Computed values

| compound | system | theory | remark | ΔEB(Zn 2p) referenced to the average line position inside the a-InGaZnO4 layer without the defect [eV] | initial-state contribution to the Zn 2p core-level shift relative to the mean line position inside defect-free amorphous InGaZnO4 [eV] | core-hole screening part of the zinc 2p XPS peak shift from the mean position inside the defect-free amorphous InGaZnO4 layer [eV] |
|---|---|---|---|---|---|---|
| a-SiO2 on a-InGaZnO4 (model 2) | Zn atom (bonded to 3 O at 1.93 to 2.09 Å and 1 N at 1.95 Å; bonded to the added N; 1.4 Å into the amorphous InGaZnO4 from the interface) at an O vacancy with added N (charge -1; 2.2 Å into the amorphous InGaZnO4 from the interface) in a stack | PBEsol ΔSCF on HSE06 geometries | atoms' shifts narrowly missed their lab check; one small model of the interface; includes a wider rearrangement of the stack | -0.15 | -0.14 | -0.01 |